First-principles data

- Ta₅VC₃ (P3m1): GGA-PBEsol lowest optical phonon at the zone centre (negative if imaginary) 57.44 cm⁻¹, resistivity from phonons at 300 K (in the basal plane) 22.97 μΩ cm, resistivity from phonons at 300 K (along c) 23.80 μΩ cm, electron-phonon coupling constant λ 0.211, electrons' mean free path at 300 K 14.63 nm
- PbCl2 (P21/m): GGA-PBEsol lowest optical phonon at the zone centre (negative if imaginary) 40.36 cm⁻¹